With HISS, we obtain for a (001)-oriented surface of monoclinic CoCr₂Se₄ [C2/m, #12] (slab thickness = 16.3 Å) a magnetic moment of 1.00 Bohr magnetons per atom.
With MS-PBEl, we obtain for tetragonal Ru₂CoCu₂Al₅ [P4mm, #99] a DOS within ~0.4 eV of EF of 0.392 states/eV per atom, a DOS spin polarization near EF of 2.78 % and a largest on-site spin moment of 0.591 μ_B.
Calculations on a neutral Pt vacancy in Li2PtF6 [P42/mnm] (36-atom cell) with r2SCAN meta-GGA yield an average outward movement of the atoms coordinating the defect site of 0.287 angstrom and a maximum displacement of a host atom from its unrelaxed position of 0.321 angstrom.
With r2SCAN+D3(BJ), we obtain for a Ga dopant on a Zn site (Ga_Zn) (site 1 of 2) in orthorhombic Sn₃ZnO₄ [Amm2, #38] (1 out of 4) an a of 3.770 angstrom, a lattice parameter b of 7.564 angstrom, a cell length c of 18.89 angstrom, an average distance from the dopant site to its 4 nearest neighbors of 2.023 angstrom and a change in average atomic volume of -1.552 %.
With PBEsol+SOC, we obtain for the (100) surface of UAs2 [P4/nmm] (7.8 Å film) a γ_surf of 1.47 J/m2.
Calculations on a (110)-oriented surface of tetragonal cadmium carbodiimide (CdCN₂) [I4̄2d, #122] (slab thickness = 13.8 Å) with WC yield a γ_surf of 0.28 J/m2.
With HISS+SOC, we obtain for a (001)-cut slab of Sc₃Ga₂N₅ (t_film ≈ 8 Å, surface ∥ parent {110}_cubic) a calculated energy band gap of 1.38 eV.
Calculations on hexagonal NbMoCuAl₃ [P6₃mc, #186] with OFR2 (remark: doubtful: it includes the strain energy of another functional's geometry) yield an alloy formation enthalpy from the P63/mmc parent compounds Nb₂CuAl₃ and Mo₂CuAl₃ of -17.25 meV atom⁻¹.
With r2SCAN meta-GGA, we obtain for a neutral Mg-on-Y antisite in Mg5Y [R32] (24-atom cell) a DOS within ~0.4 eV of EF of 0.550 states/eV per atom.
Calculations on a (100)-oriented surface of monoclinic Mg₂Ir₃Zn₆ [C2/m, #12] (slab thickness = 8.6 Å) with DFT (PBEsol) yield a γ_surf of 1.57 J/m2.
Calculations on a (100)-oriented surface of orthorhombic GeSiCSn [Pmm2, #25] (slab thickness = 16.2 Å) with r2SCAN meta-GGA yield a DOS within ~0.2 eV of EF of 0.115 states/eV per atom.
With r2SCAN meta-GGA, we obtain for a neutral missing Au atom (v_Au) in trigonal BaCaAu₂Sb₂ [P3̄m1, #164] (24-atom cell, chemical potentials of the pure elements) a defect formation enthalpy ΔHf of 0.73 eV.
Calculations on an Al dopant on a Cu site (Al_Cu) in orthorhombic copper metagermanate (1 out of 8) with rVV10 (remark: not the ground state) yield a substitution energy of -5.50 eV.
Calculations on monoclinic AuSnAs [C2, #5] with DFT (PBEsol) yield an incompressibility of 53 GPa.
With HSE06 hybrid DFT, we obtain for a (100)-oriented surface of tetragonal Ta₄FeCo [I422, #97] (slab thickness = 9.0 Å) a work function Φ of 3.41 eV.
With r2SCAN+SOC, we obtain for a (100)-oriented surface of orthorhombic Zr₄TiZn [Cmmm, #65] (slab thickness = 10.8 Å) a work function Φ of 3.73 eV.